DFT results

## gas-phase reaction PtCl2(tmeda) → PtCl2 + tmeda, tmeda: tetramethylethylenediamine
ωB97M-V//PBE0-D3(BJ) results
remark: not checked against measurements; spin-orbit coupling is treated only roughly
reaction enthalpy for bond cleavage at 298 K: 316.5 kJ/mol
free energy change ΔG for the reaction at 298 K, 1 bar: 257 kJ/mol
free energy change ΔG for the reaction at 500 K, 1 bar: 217 kJ/mol
free energy change ΔG for the reaction at 700 K, 1 bar: 179 kJ/mol

## gas-phase reaction Pt(PMe3)2 → Pt(PMe3) + PMe3
ωB97M-V//PBE0-D3(BJ) results
remark: not checked against measurements
reaction enthalpy for bond cleavage at 298 K: 212.4 kJ/mol
free energy change ΔG for the reaction at 298 K, 1 bar: 163 kJ/mol
free energy change ΔG for the reaction at 500 K, 1 bar: 127 kJ/mol
free energy change ΔG for the reaction at 700 K, 1 bar: 92 kJ/mol

## the gas-phase reaction ZnMe2(thf) → ZnMe2 + THF, thf: tetrahydrofuran
r2SCAN-D4//PBE0-D3(BJ) results
remark: not checked against measurements
reaction enthalpy for bond cleavage at 298 K: 27.2 kJ/mol

## gas-phase reaction Ge(NMe2) → Ge + NMe2
r2SCAN-D4//PBE0-D3(BJ) results
remark: not checked against measurements
reaction enthalpy for bond cleavage at 298 K: 300.5 kJ/mol

## gas-phase reaction AsCl2(NCO) → AsCl2 + NCO
ωB97M(2)//PBE0-D3(BJ) results
remark: not checked against measurements
reaction enthalpy for bond cleavage at 298 K: 322.7 kJ/mol

## gas-phase reaction ZrCl3(NEtMe) → ZrCl2(NEtMe) + Cl
ωB97M-V//PBE0-D3(BJ) in PySCF results
remark: not checked against measurements
reaction enthalpy for bond cleavage at 298 K: 488.2 kJ/mol

## the gas-phase reaction AlMe2Et → AlMeEt + Me
ωB97M(2)//PBE0-D3(BJ) results
remark: not checked against measurements
reaction enthalpy for bond cleavage at 298 K: 351.0 kJ/mol

## gas-phase reaction NiF → Ni + F
ωB97M-V//PBE0-D3(BJ) results
remark: unsure, as CCSD(T) disagrees; a ground state's spin is unsure; the program warned about an electronic state
reaction enthalpy for bond cleavage at 298 K: 417.1 kJ/mol
free energy change ΔG for the reaction at 298 K, 1 bar: 387 kJ/mol
free energy change ΔG for the reaction at 500 K, 1 bar: 365 kJ/mol
free energy change ΔG for the reaction at 700 K, 1 bar: 344 kJ/mol

## gas-phase reaction IrCp(C2H4)2 → Ir(C2H4)2 + Cp
r2SCAN-D4//PBE0-D3(BJ) results
remark: not checked against measurements
reaction enthalpy for bond cleavage at 298 K: 336.0 kJ/mol

## gas-phase reaction Ru(EtCp)Et(CO)2 → Ru(EtCp)(CO)2 + Et
r2SCAN-D4//PBE0-D3(BJ) results
remark: not checked against measurements
reaction enthalpy for bond cleavage at 298 K: 200.9 kJ/mol

## gas-phase reaction Ca(EtCp)2 → Ca(EtCp) + EtCp
PBE0-D3(BJ) results
remark: not checked against measurements
reaction enthalpy for bond cleavage at 298 K: 373.8 kJ/mol
ΔS(298 K, 1 bar) for the reaction: 192 J/(mol K)

## gas-phase reaction SiF3(Me-amd) → SiF2(Me-amd) + F, Me-amd: N,N'-dimethylacetamidinato
r2SCAN-D4//PBE0-D3(BJ) results
reaction enthalpy for bond cleavage at 298 K: 654.4 kJ/mol

## the gas-phase reaction Ga(iPr)Cl2 → GaCl2 + iPr
ωB97M-V//PBE0-D3(BJ) results
remark: not checked against measurements
reaction enthalpy for bond cleavage at 298 K: 279.8 kJ/mol
free energy change ΔG for the reaction at 298 K, 1 bar: 225 kJ/mol
free energy change ΔG for the reaction at 500 K, 1 bar: 186 kJ/mol
free energy change ΔG for the reaction at 700 K, 1 bar: 148 kJ/mol

## gas-phase reaction SnMe2Cl2 → SnMeCl2 + Me
r2SCAN-D4//PBE0-D3(BJ) results
reaction enthalpy for bond cleavage at 298 K: 256.1 kJ/mol

## gas-phase reaction HfCpEt3 → HfCpEt2 + Et
ωB97M-V//PBE0-D3(BJ) results
remark: not checked against measurements
reaction enthalpy for bond cleavage at 298 K: 310.9 kJ/mol
free energy change ΔG for the reaction at 298 K, 1 bar: 255 kJ/mol
free energy change ΔG for the reaction at 500 K, 1 bar: 215 kJ/mol
free energy change ΔG for the reaction at 700 K, 1 bar: 176 kJ/mol

## gas-phase reaction SbCl2(NEt2) → SbCl2 + NEt2
PBE0-D3(BJ) results
remark: not checked against measurements
reaction enthalpy for bond cleavage at 298 K: 221.9 kJ/mol
ΔS(298 K, 1 bar) for the reaction: 180 J/(mol K)

## the gas-phase reaction TeCl(OH) → TeCl + OH
ωB97M-V//PBE0-D3(BJ) results
remark: not checked against measurements; spin-orbit coupling is treated only roughly
reaction enthalpy for bond cleavage at 298 K: 262.1 kJ/mol
free energy change ΔG for the reaction at 298 K, 1 bar: 224 kJ/mol
free energy change ΔG for the reaction at 500 K, 1 bar: 198 kJ/mol
free energy change ΔG for the reaction at 700 K, 1 bar: 172 kJ/mol

## gas-phase reaction SiF3(OSiH3) → SiF2(OSiH3) + F
ωB97M(2)//PBE0-D3(BJ) results
reaction enthalpy for bond cleavage at 298 K: 679.3 kJ/mol

## the gas-phase reaction AlBr3(PH3) → AlBr3 + PH3
ωB97M-V//PBE0-D3(BJ) results
remark: this method missed its lab check
reaction enthalpy for bond cleavage at 298 K: 71.8 kJ/mol
free energy change ΔG for the reaction at 298 K, 1 bar: 30 kJ/mol
free energy change ΔG for the reaction at 500 K, 1 bar: 0.0 kJ/mol
free energy change ΔG for the reaction at 700 K, 1 bar: -30 kJ/mol

## gas-phase reaction AlCl3(C2H4) → AlCl3 + C2H4
PBE0-D3(BJ) results
remark: this method missed its lab check
reaction enthalpy for bond cleavage at 298 K: 59.4 kJ/mol
ΔS(298 K, 1 bar) for the reaction: 132 J/(mol K)

## gas-phase reaction Ti(NMe2)3(OSiMe3) → Ti(NMe2)3 + OSiMe3
CCSD(T)//PBE0-D3(BJ) results
remark: not checked against measurements
reaction enthalpy for bond cleavage at 298 K: 542.2 kJ/mol

## the gas-phase reaction SiF4(NCMe) → SiF4 + MeCN, NCMe: acetonitrile
ωB97M(2)//PBE0-D3(BJ) results
remark: not checked against measurements; a ligand is only loosely held
reaction enthalpy for bond cleavage at 298 K: 11.1 kJ/mol

## the gas-phase reaction Sc(OAc)3 → Sc(OAc)2 + OAc
ωB97M(2)//PBE0-D3(BJ) results
remark: not checked against measurements
reaction enthalpy for bond cleavage at 298 K: 568.1 kJ/mol

## gas-phase reaction Hf(NHMe)4 → Hf(NHMe)3 + NHMe
ωB97M(2)//PBE0-D3(BJ) results
remark: not checked against measurements
reaction enthalpy for bond cleavage at 298 K: 412.8 kJ/mol